crystal & system & method & remark & result \\
\hline
O vacancy near the interface of HfO2/SiO2 on Si(001) (model 2) & second SiO2/HfO2 interface (3), 1.0 Å into the amorphous SiO2, at a site bonded to 2 Si & hybrid DFT (HSE06) & one site in one model; this method missed its lab check & Fermi contact coupling of 29Si at the atom carrying the most spin, charge state +1 -1077.0 MHz \\
regular Si-Si bond with added H and F near the interface of Si4O5N2 on Si(001) & at a depth of 1.0 Å in the Si from interface 1 & hybrid DFT (HSE06) & one site in one model; its rebonding leaves an atom further out short of a bond; the defect moves or rebonds away from this site; this method missed its lab check & Fermi contact coupling of 29Si at the atom carrying the most spin, charge state +1 -106.2 MHz \\
Si vacancy near the interface of coherently strained Si0.5Ge0.5 on a Si(001) substrate & 7.5 Å into Si from interface 1, 4-fold Si-coordinated site & hybrid DFT (HSE06) & one site in one model; this method missed its lab check & Fermi contact coupling of 29Si at the atom carrying the most spin, charge state -1 -363.4 MHz \\
Si vacancy with 2 added H atoms near the HfO2/Si(001) interface & 3.1 Å beneath the top (001) surface of Si in contact with HfO2, interface 1 & hybrid DFT (HSE06) & one site in one model; the passivant doesn't stay bonded at the defect; its depth differs with its charge; this method missed its lab check & Fermi contact coupling of 29Si at the atom carrying the most spin, charge state +3 -641.5 MHz \\
H-decorated O vacancy near the interface of amorphous SiO2 on amorphous InGaZnO4 & d_int = 5.6 Å (in a-SiO2, from interface #2) & hybrid DFT (HSE06) & one site in one model; this method missed its lab check & Fermi contact coupling of 29Si at the atom carrying the most spin, charge state 0 -1271.0 MHz \\
H interstitial near the o-Hf0.5Zr0.5O2(100)/a-SiO2 interface & d = 6.4 Å from interface 1 into a-SiO2, bonding: 1 O (q = +1), 1 Si (q = -1) & hybrid DFT (HSE06) & one site in one model; the H stays a proton, with its electrons on the stack's own atoms; this method missed its lab check & Fermi contact coupling of 29Si at the atom carrying the most spin, charge state 0 -1237.2 MHz \\
H-decorated O vacancy near the interface of amorphous La2O3 on amorphous SiO2 & d_int = 1.6 Å (in a-SiO2, from interface #1) & hybrid DFT (HSE06) & one site in one model; this method missed its lab check & Fermi contact coupling of 29Si at the atom carrying the most spin, charge state 0 -924.2 MHz \\